First-principles data

ScVN2 in I41/amd was studied in r²SCAN, where its magnetization M equals 0.00 μ_B/atom.
iridium zinc antimonide (IrZn2Sb) in Pmn2_1 was studied in r2SCAN+rVV10, where its magnetization M equals 0.00 μ_B/atom.
mercury nickel oxide (HgNi4O5) in R-3m was studied in r2SCAN+U, where its magnetization M equals 0.00 μ_B/atom.
AgZrNS in Pmn21 was studied in r2SCANh, where its magnetization M equals 0.00 μ_B/atom.
Within r²SCAN, Mn3PtB in Pm-3m is found to have a magnetization M of 0.00 μ_B/atom.
Within r²SCAN, Zr2IrPd5 intermetallic in P4/mmm is found to have a magnetization M of 0.00 μ_B/atom.
Within r²SCAN, In4WO5 in C2/m is found to have a magnetization M of 0.00 μ_B/atom.
Cu2Co3O5 in P3m1 was studied in r²SCAN, where its magnetization M equals 0.00 μ_B/atom.
calcium ruthenium oxide (Ca3RuO5) in Pbcm was studied in r²SCAN, where its magnetization M equals 0.00 μ_B/atom.
Sr4As2Te in I-42d was studied in r2SCAN+rVV10, where its magnetization M equals 0.00 μ_B/atom.
YRh intermetallic in Cmcm was studied in r²SCAN, where its magnetization M equals 0.00 μ_B/atom.
Within r2SCAN+rVV10, bismuth aluminum oxide (BiAl3O6) in C2/c is found to have a magnetization M of 0.00 μ_B/atom.
Be3Al2C3 in R-3m was studied in r2SCAN+rVV10, where its magnetization M equals 0.00 μ_B/atom.
Within r²SCAN, copper scandium oxide (CuSc2O4) in P2/c (remark: the magnetic order is undecided) is found to have a magnetization M of 0.00 μ_B/atom.
Th2MnFeCo2Si4 in P-4m2 was studied in r²SCAN (remark: the magnetic order is undecided), where its magnetization M equals 0.29 μ_B/atom.
Within r2SCAN+rVV10, cobalt indium iridium sulfide (CoInIrS4) in P2/c is found to have a magnetization M of 0.00 μ_B/atom.
Within r2SCAN+rVV10, Hg5GaP2O in Pca2_1 is found to have a magnetization M of 0.00 μ_B/atom.
Within r2SCAN+U, TiSi2O5 in P1 is found to have a magnetization M of 0.00 μ_B/atom.
Within GGA-PBEsol, iron nickel silicide (FeNiSi) in Pnma is found to have a magnetization M of 0.50 μ_B/atom.
Cu2RhIrRe2S8 in P-1 was studied in HSE, where its magnetization M equals 0.00 μ_B/atom.
gallium niobium molybdenum oxide (GaNbMoO7) in Pna2_1 was studied in r2SCAN+rVV10, where its magnetization M equals 0.00 μ_B/atom.
Within HSE, olivine-type beryllium aluminum oxide is found to have a magnetization M of 0.00 μ_B/atom.
lanthanum nickel manganese nitride (LaNiMn2N3) in Immm was studied in r²SCAN, where its magnetization M equals 0.00 μ_B/atom.
platinum titanium fluoride (PtTiF4) in P2_1/c was studied in r2SCAN+U (remark: the magnetic order is undecided), where its magnetization M equals 0.01 μ_B/atom.